DFT results

crystal & symmetry & method & remark & result \\
\hline
tetragonal YOTeI & P4/nmm, No. 129 & r²SCAN+rVV10, for the best-conducting or the mean polarisation & - & photon energy at which transitions between bands give an ε2 of 1 for the best-conducting or the mean polarisation 1.37 eV; energy of the lowest plasmon for the best-conducting or the mean polarisation 1.29 eV \\
Be4TlAs3 & P4/mmm & r2SCAN & - & net moment 0.0 μB per atom \\
NdTiTaO6 & Pna21 & HSE06 & 4f levels left out & theoretical least direct gap 4.72 eV \\
monoclinic La3(B3O6)(BH4)2(BO3)(OH) & Pm, No. 6 & HSE06 & - & net moment 0.0 μB per atom \\
monoclinic Rb2PbGeBr6 & Pc, No. 7 & r2SCAN & - & density 4.23 g/cm³; cohesive energy 2.93 eV/atom \\
tetragonal ScRh5P (scandium rhodium phosphide) & P4/mmm, No. 123 & r²SCAN, for the best-conducting or the mean polarisation & - & energy of the lowest plasmon for the best-conducting or the mean polarisation 21.63 eV \\
orthorhombic Na-Sr-Pt compound NaSr2Pt2 & Immm, No. 71 & r2SCAN & - & energy of formation -0.7 eV per atom \\
orthorhombic Na-Au-Bi compound Na2AuBi & Cmcm, No. 63 & r²SCAN+rVV10 & - & density 7.19 g/cm³; energy above competing phases -20 meV/atom; cohesive energy 2.57 eV/atom \\